* Cl-modified MgO(100) (O → 2 Cl, 0.7 per nm²), initially bare, recoil ejection of Cl from the surface, single trajectory, topmost Cl bonded to 2 Mg atoms of the slab and given 5.393 eV of kinetic energy along the outward normal, 1.41 nm² supercell, T = 0 K: r2SCAN molecular dynamics gain in potential energy (at 9.72 fs) 0.41 eV, gain in potential energy (at 20.41 fs) 1.03 eV, gain in potential energy (at 29.93 fs) 1.44 eV, gain in potential energy (at 42.03 fs) 1.85 eV
* H-terminated Si₀.₅Ge₀.₅(100)-(2×1) (one H per dimer atom) after addition of 3.3 HF per nm², recoil ejection of F from the surface, PKA: outermost F with 1 F–Si bond to the surface, E_PKA = 8.195 eV, direction: outward normal, cell: 1.22 nm², temperature: 0 K, one trajectory: r2SCAN molecular dynamics gain in potential energy (at 6.14 fs) 1.71 eV, gain in potential energy (at 13.36 fs) 3.54 eV, gain in potential energy (at 22.06 fs) 4.78 eV, gain in potential energy (at 31.06 fs) 5.53 eV, gain in potential energy (at 44.56 fs) 6.22 eV, gain in potential energy (at 59.56 fs) 6.59 eV
* initially adsorbate-free Al(111) slab with O added at an areal density of 7.3 nm⁻², recoil ejection of AlO from the surface, recoil of 11.66 eV along the outward normal given to the entire AlO group with the ligands it shares with neighbours, 8 Al–Al, 1 Al–O and 2 O–Al surface bonds, Al 0.70 Å beneath the top atom, cell area 0.83 nm², 0 K, one trajectory: r2SCAN molecular dynamics gain in potential energy (at 72.67 fs) 5.90 eV, gain in potential energy (at 96.2 fs) 6.11 eV, gain in potential energy (at 123.93 fs) 7.51 eV, gain in potential energy (at 159.97 fs) 7.72 eV
* a-InGaZnO₄ dosed with 7.7 HCl per nm², starting from the bare surface, recoil ejection of GaCl from the surface, kick along the outward normal to the group GaCl as a whole with ligands that it shared with its neighbours, which has 3 Ga-O, 1 Ga-Cl and 1 Cl-Zn bonds to the surface and whose Ga lies 4.11 Å below the highest atom, 1.16 nm² cell at 0 K, one trajectory after a recoil of 12.54 eV: r2SCAN molecular dynamics (remark: may be off, as the trajectory didn't conserve energy well; a learned potential made the glass) gain in potential energy (at 380.26 fs) 9.06 eV, gain in potential energy (at 441.58 fs) 8.25 eV
* adsorbate-free buckled-dimer Si(100)-p(2×2) surface, one impact of a neutral 75 eV Ar atom, incident along the surface normal, impact point 0.1 Å from the centre of the widest gap among the topmost atoms, path 2.00 Å from Si at 1.4 Å below the top and 0.10 Å from Si at 2.7 Å below the top, substrate at 0 K, depths relative to the highest host atom, positive downward: r2SCAN molecular dynamics (remark: one trajectory, not a mean) gain in potential energy (at 0.7 fs) -0.02 eV, gain in potential energy (at 4.1 fs) 0.05 eV, gain in potential energy (at 7.5 fs) 0.38 eV, gain in potential energy (at 10.9 fs) 1.57 eV, gain in potential energy (at 14.4 fs) 5.22 eV, gain in potential energy (at 18 fs) 13.34 eV